Computed values

In8PAs6Sb in No. 42, neutral V_In (next to 3 As and 1 Sb), 32-atom supercell; r2SCAN meta-GGA; mean radial displacement of the defect's first coordination shell (positive outward): -0.375 angstrom; largest host-atom relaxation distance: 0.598 angstrom
Zn3InAlSe6 in No. 146, neutral V_Zn, 33-atom supercell; HSE06 hybrid DFT; mean radial displacement of the defect's first coordination shell (positive outward): -0.298 angstrom; largest host-atom relaxation distance: 1.231 angstrom
MgCd3Se2Te2 in P3m1, neutral Te vacancy (site 3 of 4), 48-atom cell; r2SCAN meta-GGA; mean radial displacement of the defect's first coordination shell (positive outward): -0.413 angstrom; largest host-atom relaxation distance: 0.431 angstrom
Ta2O5 in No. 65, neutral V_O (site 2 of 3), 28-atom supercell; r2SCAN meta-GGA; mean radial displacement of the defect's first coordination shell (positive outward): -0.024 angstrom; largest host-atom relaxation distance: 0.139 angstrom